DFT results

We ran DFT (r2SCAN) on Y2ZrO5 (P21/c) (temperature: 300) and found that its κ_lat along the highest-conductivity axis (T = 300 K, r²SCAN) is 1.98 W/(m·K), its isotopically pure average lattice thermal conductivity at 300 K (r2SCAN, BTE) is 1.73 W/(m·K), its four-phonon scattering fraction for heat-carrying modes at 300 K from the Boltzmann transport equation with r2SCAN is 17.7 %, its Λ at κ_cum/κL = 0.5 (r2SCAN phonon BTE, 300 K) is 8.5 nm, its a-axis lattice thermal conductivity at 300 K (r2SCAN, phonon BTE) is 1.55 W/(m·K) and its κph(300 K) parallel to b from the Peierls–Boltzmann equation at the r²SCAN level is 1.98 W/(m·K). We ran DFT (r2SCAN) on tetragonal tristrontium aluminate (I4/mmm) and found that its κ_lat along the highest-conductivity axis (T = 300 K, r²SCAN) is 10.23 W/(m·K). We ran DFT (r2SCAN) on tetragonal La2ReO5 (lanthanum rhenium oxide) (I4/m) and found that its κ_lat along the highest-conductivity axis (T = 300 K, r²SCAN) is 6.25 W/(m·K). We ran DFT (r2SCAN) on calcite-type scandium orthoborate and found that its κ_lat along the highest-conductivity axis (T = 300 K, r²SCAN) is 18.34 W/(m·K). When tetragonal AgMg2AlTe4 (silver magnesium aluminum telluride) (I-42m) is calculated with DFT (r2SCAN), the κ_lat along the highest-conductivity axis (T = 300 K, r²SCAN) is 2.90 W/(m·K). We ran DFT (r2SCAN) on petedunnite (ZnCaSi2O6) (C2/c) and found that its κ_lat along the highest-conductivity axis (T = 300 K, r²SCAN) is 7.77 W/(m·K). We ran DFT (r2SCAN) on orthorhombic lanthanum scandium oxide (Pnma) and found that its κ_lat along the highest-conductivity axis (T = 300 K, r²SCAN) is 5.51 W/(m·K). We ran DFT (r2SCAN) on monoclinic Al2Ge2O7 (C2/c) and found that its κ_lat along the highest-conductivity axis (T = 300 K, r²SCAN) is 12.50 W/(m·K). We ran DFT (r2SCAN) on triclinic Y4Zr3O12 (yttrium zirconium oxide) (P-1) and found that its κ_lat along the highest-conductivity axis (T = 300 K, r²SCAN) is 7.34 W/(m·K). We ran DFT (r2SCAN) on melilite-type dibarium magnesium disilicate and found that its κ_lat along the highest-conductivity axis (T = 300 K, r²SCAN) is 4.10 W/(m·K). When monoclinic ZrSrGeO5 (C2/c) is calculated with DFT (r2SCAN), the κ_lat along the highest-conductivity axis (T = 300 K, r²SCAN) is 3.07 W/(m·K). We ran DFT (r2SCAN) on ThSiO4 (P21/c) and found that its κ_lat along the highest-conductivity axis (T = 300 K, r²SCAN) is 4.42 W/(m·K). We ran DFT (r2SCAN) on Ba3Ga3NbSi2O14 (P321) and found that its κ_lat along the highest-conductivity axis (T = 300 K, r²SCAN) is 3.55 W/(m·K). We ran DFT (r2SCAN) on Sr-åkermanite (Sr2MgSi2O7) (P-421m) and found that its κ_lat along the highest-conductivity axis (T = 300 K, r²SCAN) is 3.17 W/(m·K). When tetragonal BaLa2PtO5 (barium lanthanum platinum oxide) (P4/mbm) is calculated with DFT (r2SCAN), the κ_lat along the highest-conductivity axis (T = 300 K, r²SCAN) is 2.76 W/(m·K). When trigonal scandium tellurate (P321) is calculated with DFT (r2SCAN), the κ_lat along the highest-conductivity axis (T = 300 K, r²SCAN) is 7.87 W/(m·K).